Calculated properties

Within HSE06 on r2SCAN geometries, an In atom (bonded to 5 O; 2.68 Å from the defect) at an O vacancy holding two H (charge +2; as one H on metal and a hydroxyl; the missing O was bonded to 1 In, 1 Ga and 1 Zn; nearest metals Zn at 1.9 Å, In at 2.1 Å, Ga at 2.7 Å, Zn at 3.4 Å and Zn at 3.4 Å) in amorphous InGaZnO4 of low density (5.53 g/cm³) (remark: such values missed their lab check, which had only other elements; a learned potential made the glass) is found to have a quadrupole coupling constant C_Q of ¹¹⁵In of 406 MHz.